DFT results

| Crystal | System | Method | Remark | per-atom dissociation energy of the supported cluster into isolated adatoms [eV] | Energy required to detach a single atom from the cluster onto the bare surface as an isolated adatom [eV] |
|---|---|---|---|---|---|
| 5-atom Sn nucleus on H-terminated Si(111) (1 H per top Si) | lowest-energy structure found, unreacted with the surface | r²SCAN+rVV10 | this method missed its lab check; the intact adatom is only metastable; rests on an intact structure that is metastable against reacting with the surface | 1.77 | 2.46 |